DFT results

With HSE06 at r²SCAN's lattice, we obtain for the Fe-Mg pair (Fe_Ga–Mg_Ga) in gallium mononitride (GaN) (charge 0, Cs symmetry) an average distance between the defect Mg atom and 3 neighboring N atoms of 2.028 angstrom.